MoB2O6 [Pmn21] / r²SCAN / net magnetization: 0.00 μB/atom
Zn$_{3}$O$_{2}$S [Cc] / r2SCAN+rVV10 / net magnetization: 0.00 μB/atom
ZrSnGeO$_{6}$ [P321] / r2SCAN+U+rVV10 / net magnetization: 0.00 μB/atom
YReFe [Imma] / r²SCAN / net magnetization: 0.00 μB/atom
CdGa6GeAs8 [Imm2] / r²SCAN / net magnetization: 0.00 μB/atom
CoPd$_{5}$Pb$_{2}$Bi$_{2}$Se$_{4}$ [Cm] / r²SCAN (remark: the magnetic order is undecided) / net magnetization: 0.00 μB/atom
Ni-Pd-Cu compound Ni$_{2}$Pd$_{2}$Cu [I4/mmm] / r²SCAN / net magnetization: 0.38 μB/atom
NaTcO(AsO$_{4}$) [C2/c] / r²SCAN / net magnetization: 0.00 μB/atom
thallium silver selenide TlAgSe [Pnma] / r²SCAN / net magnetization: 0.00 μB/atom
Mg$_{3}$SiPN$_{5}$ [Pna2$_{1}$] / r2SCAN+rVV10 / net magnetization: 0.00 μB/atom
Sc2NiCu [Amm2] / r²SCAN / net magnetization: 0.00 μB/atom
LuMnCo [Imma] / r²SCAN / net magnetization: 1.32 μB/atom
Zn3ZrS5 [P3m1] / r2SCAN+rVV10 / net magnetization: 0.00 μB/atom
manganese chromium fluoride MnCrF$_{7}$ [C2] / r2SCAN+U+rVV10 / net magnetization: 0.00 μB/atom
nickel aluminum silicide Ni$_{6}$AlSi [P4/mmm] / r²SCAN / net magnetization: 0.15 μB/atom
chromium vanadium oxide CrVO$_{4}$ [Pmn2$_{1}$] / r2SCAN+U / net magnetization: 0.50 μB/atom